First-principles data

Q: What does r2SCAN give for ThInPo (Pnma)?
A: The ρ is 9.70 g/cc, the energy relative to competing phases is 151 meV per atom, the E_coh per atom is 4.14 eV atom⁻¹ and the density of states at the Fermi level is 0.57 per eV per atom.

Q: What does r2SCAN give for orthorhombic Au1 Cs1 Sn2 (Cmcm, no. 63)?
A: The ρ is 7.06 g/cc, the energy relative to competing phases is -8 meV per atom, the E_coh per atom is 3.00 eV atom⁻¹ and the density of states at the Fermi level is 0.19 per eV per atom.

Q: What does r2SCAN give for cubic Ba2 Ga1 O6 Sb1 (Fm-3m, no. 225)?
A: The ρ is 7.11 g/cc, the energy relative to competing phases is -8 meV per atom and the E_coh per atom is 5.04 eV atom⁻¹.

Q: What does r²SCAN+rVV10 give for monoclinic Co1 Nb1 O4 (C2/m, no. 12)?
A: The ρ is 5.13 g/cc, the energy relative to competing phases is 54 meV per atom and the E_coh per atom is 6.09 eV atom⁻¹.

Task: estimate the r²SCAN+rVV10 result for monoclinic sodium metabismuthate (C2/m, no. 12).
Answer: ρ 6.28 g/cc, energy relative to competing phases 46 meV per atom and E_coh per atom 3.72 eV atom⁻¹
When NaBiO3 (R-3) is measured, the density is 6.5 g/cm³ (given as relative density).

Q: What does r2SCAN give for tetragonal Al2 B1 La1 Ru2 (P4/mmm, no. 123)?
A: The ρ is 6.69 g/cc, the energy relative to competing phases is -28 meV per atom, the E_coh per atom is 5.66 eV atom⁻¹ and the density of states at the Fermi level is 0.32 per eV per atom.

Task: estimate the PBE result for hexagonal Au3 Cs1 La2 Si3 (P-6m2, no. 187).
Answer: ρ 7.59 g/cc, energy relative to competing phases 46 meV per atom, E_coh per atom 4.17 eV atom⁻¹ and density of states at the Fermi level 0.54 per eV per atom

Q: What does r2SCAN give for tetragonal Pa2 Sb1 (I4/mmm, no. 139)?
A: The ρ is 12.12 g/cc, the energy relative to competing phases is 76 meV per atom, the E_coh per atom is 5.50 eV atom⁻¹ and the density of states at the Fermi level is 1.31 per eV per atom.

Task: estimate the r2SCAN result for tetragonal Pt2 Rh2 Th1 U1 (P4/nmm, no. 129).
Answer: ρ 15.02 g/cc, energy relative to competing phases 23 meV per atom, E_coh per atom 6.59 eV atom⁻¹ and density of states at the Fermi level 0.53 per eV per atom

Task: estimate the r2SCAN result for orthorhombic Na1 O6 Sb1 Te1 (Imma, no. 74).
Answer: ρ 4.66 g/cc, energy relative to competing phases 32 meV per atom and E_coh per atom 3.98 eV atom⁻¹

Q: What does r²SCAN+rVV10 give for monoclinic Ni1 O4 Pd1 (P2/c, no. 13)?
A: The ρ is 6.77 g/cc and the E_coh per atom is 4.12 eV atom⁻¹.

Task: estimate the vdW-DF3-opt2 result for monoclinic Bi1 Br1 Cl6 (C2, no. 5).
Answer: ρ 3.37 g/cc and energy relative to competing phases 106 meV per atom

Task: estimate the r2SCAN result for tetragonal Ga1 Nd1 Si1 (I41md, no. 109).
Answer: ρ 6.36 g/cc, energy relative to competing phases -23 meV per atom and density of states at the Fermi level 0.14 per eV per atom

Task: estimate the r2SCAN result for monoclinic Mo2 Na1 O8 Sc1 (C2/c, no. 15).
Answer: ρ 3.43 g/cc, energy relative to competing phases 3 meV per atom and E_coh per atom 5.80 eV atom⁻¹

Task: estimate the r²SCAN+rVV10 result for tetragonal Na1 O1 Rb1 (P4/nmm, no. 129).
Answer: ρ 3.96 g/cc, energy relative to competing phases -17 meV per atom and E_coh per atom 2.87 eV atom⁻¹

Task: estimate the r2SCAN result for hexagonal Cr1 Gd1 Ge3 (P63/mmc, no. 194).
Answer: ρ 7.61 g/cc, energy relative to competing phases 59 meV per atom, E_coh per atom 4.22 eV atom⁻¹ and density of states at the Fermi level 0.27 per eV per atom